formula; space group; system; theory; remark; isotropic ²⁷Al hyperfine coupling a [MHz]; axial ²⁷Al hyperfine coupling b (A∥ = a + 2b) [MHz]
wurtzite AlN; P63mc; Hf on Al's site next to a vacancy of N, charge -1, spin 1/2, about C1 symmetry, nucleus: Al with 4 N at 1.87 to 1.90 Å, 5.28 Å from the atom with the most spin; r2SCAN on HSE06 geometries; the isotropic part lacks core polarization; 29.3; 2.05
theta-aluminum(III) oxide; -; nitrogen–magnesium complex (N_O–Mg_Al), charge +1, spin 1/2, on the O site with 3 Al at a mean 1.83 Å and the Al site with 6 O at a mean 1.93 Å, about C1 symmetry, nucleus: Al with 3 O at 1.72 to 1.76 Å and 1 N at 1.91 Å, 1.91 Å from the atom with the most spin; DFT-HSE06; the isotropic part lacks core polarization; -24.7; 1.38